{"compound": "NbWSSe3", "space_group": "P3m1", "system": "neutral Se vacancy (site 1 of 3), 24-atom cell, from the pure elements", "method": "rev-vdW-DF2", "defect formation enthalpy ΔHf [eV]": 2.2}
{"compound": "L11 PtCu", "system": "Cu_Pt× defect, 32-atom cell, Cu-rich", "method": "GGA-PBEsol", "defect formation enthalpy ΔHf [eV]": 0.0}
{"compound": "rhombohedral ordered Sn0.5Ge1.5SiN4", "space_group": "R3m", "system": "Sn_Si× defect (4-fold site), 28-atom cell, from the pure elements", "method": "r²SCAN", "remark": "doubtful: it includes the strain energy of another functional's geometry", "defect formation enthalpy ΔHf [eV]": 2.3}
{"compound": "HfTe2", "space_group": "P-3m1", "system": "neutral Hf vacancy, 27-atom cell, Hf-rich", "method": "PBE+D3(BJ)", "defect formation enthalpy ΔHf [eV]": 4.1}
{"compound": "trigonal Co3ZnSi5", "space_group": "P3m1", "system": "Si_Zn× defect, 36-atom cell, from the pure elements", "method": "GGA-PBE", "defect formation enthalpy ΔHf [eV]": -1.0}
{"compound": "CuPt-ordered Ga2PAs", "space_group": "R3m", "system": "neutral Ga vacancy (next to 3 As and 1 P), 28-atom cell, from the pure elements", "method": "PET-OMat-S+D3(BJ) (machine-learned potential)", "defect formation enthalpy ΔHf [eV]": 3.1}
{"compound": "trigonal AuSb2GaTe5", "space_group": "P3m1", "system": "V_Ga× defect, 36-atom cell, from the pure elements", "method": "PET-OMat-S (machine-learned potential)", "remark": "doubtful: it includes the strain energy of another functional's geometry", "defect formation enthalpy ΔHf [eV]": 0.8}
{"compound": "trigonal Te", "space_group": "P3121", "system": "neutral O interstitial, 27-atom cell, from the pure elements", "method": "r2SCAN+D4", "remark": "doubtful: it includes the strain energy of another functional's geometry", "defect formation enthalpy ΔHf [eV]": -0.6}
{"compound": "post-perovskite calcium iridate", "system": "V_O× defect (5-fold site), 30-atom cell, from the pure elements", "method": "GGA-PBEsol", "defect formation enthalpy ΔHf [eV]": 3.3}
{"compound": "hexagonal ordered W0.5Mo0.5SSe", "space_group": "P-6m2", "system": "S_i× defect, 24-atom cell, from the pure elements", "method": "LAK", "remark": "doubtful: it includes the strain energy of another functional's geometry", "defect formation enthalpy ΔHf [eV]": 4.5}
{"compound": "tetragonal Ba2NbTiO6", "space_group": "P4/mmm", "system": "V_O× defect (next to 1 Nb and 1 Ti), 30-atom cell, from the pure elements", "method": "GGA-PBEsol", "defect formation enthalpy ΔHf [eV]": 6.2}
{"compound": "trigonal TaTi3N4", "space_group": "P-3m1", "system": "Ta_Ti× defect (site 1 of 2), 32-atom cell, from the pure elements", "method": "PET-OMat-S (machine-learned potential)", "defect formation enthalpy ΔHf [eV]": 0.7}
{"compound": "rhombohedral Hf2Zr2C3", "space_group": "R3m", "system": "V_C× defect (site 3 of 3), 28-atom cell, from the pure elements", "method": "GGA-PBEsol", "defect formation enthalpy ΔHf [eV]": 1.8}
{"compound": "tetragonal TaSTe", "space_group": "I-4m2", "system": "V_Te× defect, 24-atom cell, from the pure elements", "method": "GGA-PBEsol", "defect formation enthalpy ΔHf [eV]": 1.4}
{"compound": "monoclinic ordered Si2.5Ge0.5C2", "space_group": "Cm", "system": "V_C× defect (site 2 of 2), 30-atom cell, from the pure elements", "method": "GGA-PBE", "defect formation enthalpy ΔHf [eV]": 3.2}
{"compound": "Co4GeSi3", "space_group": "R3", "system": "neutral Si-on-Co antisite (next to 6 Co, 1 Ge and 6 Si), 32-atom cell, from the pure elements", "method": "GGA-PBE", "remark": "doubtful: it includes the strain energy of another functional's geometry", "defect formation enthalpy ΔHf [eV]": 3.6}
{"compound": "rhombohedral ordered TiTa0.5Nb0.5Ru2", "space_group": "R-3m", "system": "Ti_Nb× defect, 32-atom cell, from the pure elements", "method": "PET-MAD-S 1.6 (machine-learned potential)", "defect formation enthalpy ΔHf [eV]": -1.2}
{"compound": "tetragonal WSi2", "space_group": "I4/mmm", "system": "neutral C interstitial, 27-atom cell, W-rich", "method": "RPBE", "remark": "doubtful: it includes the strain energy of another functional's geometry", "defect formation enthalpy ΔHf [eV]": 5.1}
{"compound": "trigonal ordered W0.5Mo0.5Se0.5Te1.5", "space_group": "P3m1", "system": "Mo_W× defect, 24-atom cell, from the pure elements", "method": "PET-MAD-S 1.6 (machine-learned potential)", "remark": "doubtful: it includes the strain energy of another functional's geometry", "defect formation enthalpy ΔHf [eV]": -0.6}
{"compound": "HfTi2Si3C6", "space_group": "P31m", "system": "neutral Hf-on-Ti antisite, 36-atom cell, from the pure elements", "method": "r2SCAN+rVV10", "remark": "doubtful: it includes the strain energy of another functional's geometry", "defect formation enthalpy ΔHf [eV]": 0.3}
{"compound": "monoclinic ordered Sc0.5Al0.5N", "space_group": "C2/m", "system": "V_Al× defect, under +1% of biaxial strain in the (11-20) plane ({110} on the underlying cubic axes), 36-atom cell, from the pure elements", "method": "RPBE", "remark": "doubtful: it includes the strain energy of another functional's geometry", "defect formation enthalpy ΔHf [eV]": 7.4}
{"compound": "alpha-CsCl", "space_group": "Pm-3m", "system": "neutral F interstitial, 32-atom cell, Cl-rich", "method": "r2SCAN+rVV10", "defect formation enthalpy ΔHf [eV]": -0.6}
{"compound": "CoNiSi4", "space_group": "R-3m", "system": "neutral Ni vacancy, 24-atom cell, from the pure elements", "method": "DFT-LDA", "defect formation enthalpy ΔHf [eV]": 2.9}
{"compound": "orthorhombic InNa3O2", "space_group": "Pmmm", "system": "V_O× defect (next to 2 In and 4 Na), 24-atom cell, from the pure elements", "method": "GGA-PBE", "defect formation enthalpy ΔHf [eV]": 1.4}
{"compound": "LiMgPdSn-type VFeCoAl", "system": "v_Co× defect, 32-atom cell, from the pure elements", "method": "MACE-MPA-0 (machine-learned potential)", "defect formation enthalpy ΔHf [eV]": 1.4}
{"compound": "trigonal ordered MoS0.5Se1.5", "space_group": "P-3m1", "system": "V_S× defect, 36-atom cell, from the pure elements", "method": "optB88-vdW", "remark": "doubtful: it includes the strain energy of another functional's geometry", "defect formation enthalpy ΔHf [eV]": 3.2}
{"compound": "monoclinic Ga5AlN6", "space_group": "Cm", "system": "Al_Ga× defect (site 1 of 5), 36-atom cell, from the pure elements", "method": "PET-OMat-S (machine-learned potential)", "defect formation enthalpy ΔHf [eV]": -1.8}
{"compound": "orthorhombic Ga2AlAsSb2", "space_group": "Imm2", "system": "Sb_Al× defect, 30-atom cell, from the pure elements", "method": "PW91", "remark": "doubtful: it includes the strain energy of another functional's geometry", "defect formation enthalpy ΔHf [eV]": 2.1}
{"compound": "tetragonal ordered W0.5Mo0.5O3", "space_group": "P4mm", "system": "V_O× defect (next to 1 W), 32-atom cell, from the pure elements", "method": "GGA-PBE", "defect formation enthalpy ΔHf [eV]": 3.2}
{"compound": "δ-dinickel silicide", "system": "Si_Ni× defect (site 1 of 2), 24-atom cell, Ni-rich", "method": "GGA-PBEsol", "defect formation enthalpy ΔHf [eV]": 3.3}
{"compound": "orthorhombic ordered Sn0.25Si0.25Ge0.5", "space_group": "Pmn2_1", "system": "Ge_Si× defect, 32-atom cell, from the pure elements", "method": "r²SCAN", "defect formation enthalpy ΔHf [eV]": -0.1}
{"compound": "trigonal TaMoN2", "space_group": "P3m1", "system": "H_i× defect, 32-atom cell, from the pure elements", "method": "MACE-MPA-0 (machine-learned potential)", "defect formation enthalpy ΔHf [eV]": 1.2}